First-principles data

- wurtzite AlN with Zn on 8.33% of the cation sites and Ti on 8.33% of the cation sites, (0001) film at 0% biaxial strain, one quasi-random Al40Zn4Ti4N48 cell: r2SCAN+rVV10 mean Bader charge of Ti 2.04 e